Simulation summary

With RPBE, we obtain for the (001) surface of BaIrSi in P4/nmm a DFT (RPBE) adsorption energy for H* of -0.16 eV, an adsorption energy of CO calculated with the RPBE functional of -1.07 eV and an E_ads(H) − E_ads(CO) (RPBE) of 0.91 eV.
Calculations on CrFe2Co4Pt9(114) surface in P4/mmm, tetragonal with RPBE yield a DFT (RPBE) adsorption energy for H* of -0.35 eV, an adsorption energy of OH calculated with the RPBE functional of -0.03 eV and an E_ads(H) − E_ads(OH) (RPBE) of -0.32 eV.
Calculations on MgNi2Ga2(11-20) surface in P-3m1, trigonal with RPBE yield a DFT (RPBE) adsorption energy for H* of -0.28 eV.
Calculations on TiPt6Sn(001) surface in P4/mmm, tetragonal with RPBE yield a DFT (RPBE) adsorption energy for H* of -0.47 eV, an adsorption energy of CO calculated with the RPBE functional of -1.29 eV and an E_ads(H) − E_ads(CO) (RPBE) of 0.82 eV.
Calculations on the (11-20) surface of Ni3SnGe in P-6m2 (slab: large) with RPBE yield a DFT (RPBE) adsorption energy for H* of -0.48 eV, a DFT (RPBE) adsorption energy for Cl* of -0.98 eV and a RPBE adsorption energy of H relative to that of Cl of 0.50 eV.
With RPBE, we obtain for Sc3Mn18Sn19(001) surface in C2/m, monoclinic (slab: large) a DFT (RPBE) adsorption energy for H* of -0.34 eV, a DFT (RPBE) adsorption energy for Cl* of -0.56 eV and a RPBE adsorption energy of H relative to that of Cl of 0.22 eV.
Calculations on the (001) surface of TlCu7Pd24S14 in Cm with RPBE yield a DFT (RPBE) adsorption energy for H* of -0.08 eV.
With RPBE, we obtain for Nb2B3Sb(001) surface in Imma, orthorhombic (slab: large) a DFT (RPBE) adsorption energy for H* of 0.45 eV.
Calculations on HfGaGe in Cmcm, orthorhombic with RPBE yield a DFT (RPBE) adsorption energy for H* of -0.43 eV.
Calculations on Mg4CrZn5Sn6As16(100) surface in P-4, tetragonal with RPBE (remark: relaxed again to a volume 8% larger than its try's) yield a DFT (RPBE) adsorption energy for H* of -0.71 eV.
Calculations on RhTe2(100) surface in C2/m, monoclinic (slab: large) with RPBE yield a DFT (RPBE) adsorption energy for H* of -0.21 eV, an adsorption energy of CH3 calculated with the RPBE functional of 0.98 eV and an E_ads(H) − E_ads(CH3) (RPBE) of -1.19 eV.
Calculations on V8GeSi8As7(001) surface in P4mm, tetragonal (slab: large) with RPBE yield a DFT (RPBE) adsorption energy for H* of 0.10 eV, an adsorption energy of OH calculated with the RPBE functional of 0.04 eV and an E_ads(H) − E_ads(OH) (RPBE) of 0.06 eV.
Calculations on NiPt7(111) surface in Fm-3m, cubic with RPBE yield a DFT (RPBE) adsorption energy for H* of -0.39 eV, an adsorption energy of OH calculated with the RPBE functional of 0.72 eV and an E_ads(H) − E_ads(OH) (RPBE) of -1.11 eV.
With RPBE, we obtain for the (01-11) surface of Cu2AlO2 in P-3m1 (slab: large) a DFT (RPBE) adsorption energy for H* of -0.71 eV, a DFT (RPBE) adsorption energy for Cl* of -0.40 eV and a RPBE adsorption energy of H relative to that of Cl of -0.31 eV.
Calculations on the (010) surface of Fe5Co9NiSi5 in Pmn21 with RPBE yield a DFT (RPBE) adsorption energy for H* of -0.53 eV, an adsorption energy of OH calculated with the RPBE functional of -0.08 eV and an E_ads(H) − E_ads(OH) (RPBE) of -0.45 eV.
With RPBE, we obtain for the (001) surface of Ca2ZrO4 in Pbca a DFT (RPBE) adsorption energy for H* of 0.99 eV.
With RPBE, we obtain for Ni2Cu2Zn3Sn in P63/mmc, hexagonal (remark: −0.34 eV on another face) a DFT (RPBE) adsorption energy for H* of -0.12 eV.
With RPBE, we obtain for Mn3Ir5(221) surface in Cmmm, orthorhombic a DFT (RPBE) adsorption energy for H* of -0.49 eV.
With RPBE, we obtain for the (32-1) surface of NbCu2Au15In2 in C2/m a DFT (RPBE) adsorption energy for H* of 0.02 eV.
Calculations on the (311) surface of TiSn2 in Fddd with RPBE yield a DFT (RPBE) adsorption energy for H* of -0.10 eV.
Calculations on Zn8FeGa3O9N3(010) surface in P1, triclinic with RPBE yield a DFT (RPBE) adsorption energy for H* of -0.34 eV, an adsorption energy of OH calculated with the RPBE functional of -0.04 eV and an E_ads(H) − E_ads(OH) (RPBE) of -0.30 eV.
Calculations on TaRh6In5(010) surface in Cmmm, orthorhombic with RPBE yield a DFT (RPBE) adsorption energy for H* of -0.17 eV, a DFT (RPBE) adsorption energy for S* of -0.58 eV and a RPBE adsorption energy of H relative to that of S of 0.41 eV.
With RPBE, we obtain for In2Zr6N3S6(0001) surface in R-3, rhombohedral (slab: large) a DFT (RPBE) adsorption energy for H* of 0.98 eV.
Calculations on La2ThTe3 in Immm, orthorhombic with RPBE yield a DFT (RPBE) adsorption energy for H* of -0.22 eV.
With RPBE, we obtain for TiSb2(112) surface in I4/mcm, tetragonal (slab: large) a DFT (RPBE) adsorption energy for H* of 0.20 eV.
Calculations on the (110) surface of LiMg2Pd in Fm-3m with RPBE yield a DFT (RPBE) adsorption energy for H* of -0.22 eV, an adsorption energy of CO calculated with the RPBE functional of -0.73 eV and an E_ads(H) − E_ads(CO) (RPBE) of 0.51 eV.
Calculations on C40 NbSi2 in P6222, hexagonal (slab: large) with RPBE yield a DFT (RPBE) adsorption energy for H* of -0.20 eV.
With RPBE, we obtain for CoNi3Si8(111) surface in Pm-3m, cubic a DFT (RPBE) adsorption energy for H* of 0.08 eV, an adsorption energy of OH calculated with the RPBE functional of -0.60 eV and an E_ads(H) − E_ads(OH) (RPBE) of 0.68 eV.
Calculations on the (110) surface of Cr2GeO6 in P42/mnm (slab: large) with RPBE yield a DFT (RPBE) adsorption energy for H* of -1.43 eV.
Calculations on UMgPt6(100) surface in P4/mmm, tetragonal with RPBE yield a DFT (RPBE) adsorption energy for H* of -0.47 eV, a DFT (RPBE) adsorption energy for S* of -1.20 eV and a RPBE adsorption energy of H relative to that of S of 0.73 eV.
Calculations on Nb4N5(310) surface in I4/m, tetragonal with RPBE yield a DFT (RPBE) adsorption energy for H* of -0.12 eV.
With RPBE, we obtain for Mn2Ni3Sn2(100) surface in P-4m2, tetragonal (slab: large) a DFT (RPBE) adsorption energy for H* of -0.49 eV, an adsorption energy of CH3 calculated with the RPBE functional of 0.73 eV and an E_ads(H) − E_ads(CH3) (RPBE) of -1.22 eV.